Si dangling bond with two Ge back bonds and one Si back bond near the interface between a HfO2/SiO2 stack and Si0.75Ge0.25(001) strained to the Si lattice constant, 0.6 Å into the Si0.75Ge0.25 from interface 4, the lower (001) face of Si0.75Ge0.25 against SiO2, total charge 0, reaction: Si• + H2O → Si-OH + H; LC-ωPBE (remark: one path at one site in one model; the released atom ends up bonded, not free; may include a change elsewhere in the stack; not checked against measurements); initial-state energy on the reaction path, measured from the bare neutral dangling bond and isolated H2O: 0.16 eV; ΔETS vs. DB⁰ + H2O(g): 1.47 eV; energy of the final state with respect to the neutral dangling bond plus free H2O: -0.01 eV
near-interface dangling-bond defect on a C atom bonded to three Si atoms, in SiO2 on the polar (0001)/(000-1) surfaces of 4H-SiC, 0.8 Å into the 4H-SiC from interface 2, the C face, (000-1), of 4H-SiC against SiO2, total charge 0, reaction: C• + H2O → C-OH + H; r²SCAN+rVV10 (remark: one path at one site in one model; not checked against measurements); initial-state energy on the reaction path, measured from the bare neutral dangling bond and isolated H2O: 0.07 eV; ΔETS vs. DB⁰ + H2O(g): 2.39 eV; energy of the final state with respect to the neutral dangling bond plus free H2O: 1.69 eV